Computed values

compound & case & theory & remark & static k value perpendicular to the c-axis at fixed strain & static relative permittivity ε$_r$ along c at constant strain \\
\hline
(Sr, Hf)-codoped w-GaN with Sr on 8.33% and Hf on 8.33% of cation sites & cell and ions relaxed to zero stress, single Ga$_{40}$Sr$_4$Hf$_4$N$_{48}$ SQS cell & DFT (LDA) & not checked against measurements & 11.00 & 12.88 \\
Cd-substituted wurtzite ZnO (8.33% cation-site substitution) & (0001)-oriented film at 0% biaxial strain, single Zn$_{44}$Cd$_4$O$_{48}$ special quasirandom structure & DFT (r2SCAN) & not checked against measurements & 9.11 & 9.99 \\